Simulation summary

When Sr2P2O7 (C2/m) (+1.12% shear strain between [001] and [010]) is calculated with PBEsol, the static dielectric constant ε0 is 8.2. As measured, unstrained Sr2P2O7 (α, Pnma) has a static permittivity of 7.1 (ceramic, at microwave frequency).
We ran HSE06 on MoVTe4 (P-6m2) and found that its theoretical Eg is 0.55 eV.